Calculated properties

crystal  space group  case  functional  result
La3Pd4Hg4 intermetallic  Immm  -  HSE06 hybrid DFT  density of states within about 0.4 eV of the Fermi energy 0.451 states/eV per atom
Pd7Al intermetallic  I4/mmm  +0.8% (001) biaxial strain  MEAM (force field)  V/N 14.4 Å³ per atom